At the optB88-vdW level, tetragonal Rb<sub>2</sub>Hf<sub>2</sub>O<sub>5</sub> (P4/mmm, tetragonal) shows a calculated smallest direct gap of 1.813 eV.
At the rev-vdW-DF2 level, trigonal ordered GaTe<sub>0.25</sub>Se<sub>0.75</sub> (P-3m1, trigonal) (shear strain of +4.5% between the [11-20] and [0001] directions) shows a calculated band gap of 0.4 eV.
According to GGA-PBEsol, LiNiO2 (Imma) has a volume of 8 Å³/atom.
At the GGA-PBEsol level, tetragonal Ba<sub>2</sub>Zn<sub>3</sub>As<sub>2</sub>O<sub>2</sub> (I4/mmm, tetragonal) (using the Sr<sub>2</sub>Zn<sub>3</sub>As<sub>2</sub>O<sub>2</sub> cell parameters) (remark: without LO-TO splitting) shows a highest zone-center phonon frequency of 464 cm-1.